Simulation summary

ordered Cd$_{0.5}$Hg$_{0.5}$S$_{0.25}$Se$_{0.25}$Te$_{0.5}$ (Amm2)
functional: r²SCAN0
energy of mixing from Hg4SSeTe2 and Cd4SSeTe2 in the Amm2 structure: -1.723 meV/atom